{"compound": "Rh2Pt", "space_group": "Immm, #71", "method": "r2SCAN", "interband ε2 (3 eV)": 15, "interband ε2 (5 eV)": 3.9}
{"compound": "Ca2Ag5Zn", "space_group": "Cmcm", "method": "r2SCAN", "interband ε2 (0.5 eV)": 104, "interband ε2 (0.75 eV)": 64, "interband ε2 (1 eV)": 41, "interband ε2 (1.25 eV)": 31, "interband ε2 (1.5 eV)": 20, "interband ε2 (2 eV)": 9.4}
{"compound": "TbRhZn", "space_group": "Pnma", "method": "r2SCAN", "interband ε2 (0.5 eV)": 71, "interband ε2 (0.75 eV)": 42, "interband ε2 (1 eV)": 35, "interband ε2 (1.25 eV)": 28, "interband ε2 (1.5 eV)": 24, "interband ε2 (2 eV)": 22}
{"compound": "TiNiPdAu", "space_group": "I-4m2", "method": "r2SCAN", "interband ε2 (0.5 eV)": 2.1, "interband ε2 (0.75 eV)": 8.3, "interband ε2 (1 eV)": 19, "interband ε2 (1.25 eV)": 32, "interband ε2 (1.5 eV)": 31, "interband ε2 (2 eV)": 28}
{"compound": "MgNiPdAl", "space_group": "F-43m, #216", "method": "r2SCAN", "interband ε2 (0.5 eV)": 7.3, "interband ε2 (0.75 eV)": 3.7, "interband ε2 (1 eV)": 3.8, "interband ε2 (1.25 eV)": 6.3, "interband ε2 (1.5 eV)": 7.3, "interband ε2 (2 eV)": 7.5}
{"compound": "Ti2TaZn", "space_group": "P4/mmm, #123", "method": "r2SCAN", "interband ε2 (0.5 eV)": 73, "interband ε2 (0.75 eV)": 46, "interband ε2 (1 eV)": 31, "interband ε2 (1.25 eV)": 24, "interband ε2 (1.5 eV)": 19, "interband ε2 (2 eV)": 20}
{"compound": "TbB2", "space_group": "P6/mmm", "method": "r2SCAN", "interband ε2 (3 eV)": 6.6, "interband ε2 (5 eV)": 8.4}
{"compound": "Pd3CuAg2", "space_group": "P-3m1, #164", "method": "r2SCAN", "interband ε2 (0.5 eV)": 29, "interband ε2 (0.75 eV)": 28, "interband ε2 (1 eV)": 26, "interband ε2 (1.25 eV)": 22, "interband ε2 (1.5 eV)": 19, "interband ε2 (2 eV)": 16}
{"compound": "Hf4RuRh3", "space_group": "I4/mmm", "method": "r2SCAN", "interband ε2 (3 eV)": 11, "interband ε2 (5 eV)": 14}
{"compound": "Ta4Ge2C", "space_group": "Pbam, #55", "method": "r2SCAN", "interband ε2 (3 eV)": 17, "interband ε2 (5 eV)": 12}
{"compound": "ScMg2Ir", "space_group": "Cmcm", "method": "r2SCAN", "interband ε2 (3 eV)": 12, "interband ε2 (5 eV)": 7.3}
{"compound": "Nb14IrPd", "space_group": "Cmmm", "method": "r2SCAN", "interband ε2 (3 eV)": 18, "interband ε2 (5 eV)": 17}
{"compound": "Ti2CoRh", "space_group": "Fm-3m", "method": "r2SCAN", "interband ε2 (3 eV)": 24, "interband ε2 (5 eV)": 12}
{"compound": "Y3Mg3Ag2Zn", "space_group": "P-62m", "method": "r2SCAN", "interband ε2 (0.5 eV)": 88, "interband ε2 (0.75 eV)": 44, "interband ε2 (1 eV)": 26, "interband ε2 (1.25 eV)": 26, "interband ε2 (1.5 eV)": 24, "interband ε2 (2 eV)": 15}
{"compound": "MgCuZn", "space_group": "P-4m2, #115", "method": "r2SCAN", "interband ε2 (3 eV)": 12, "interband ε2 (5 eV)": 3.4}
{"compound": "NiIr8", "space_group": "I4/mmm, #139", "method": "r2SCAN", "interband ε2 (0.5 eV)": 295, "interband ε2 (0.75 eV)": 135, "interband ε2 (1 eV)": 70, "interband ε2 (1.25 eV)": 52, "interband ε2 (1.5 eV)": 45, "interband ε2 (2 eV)": 37}